{"formula": "C2H4N2Te2", "sg": "No. 14", "xc": "rVV10", "volume per atom [Å³ per atom]": 15.9}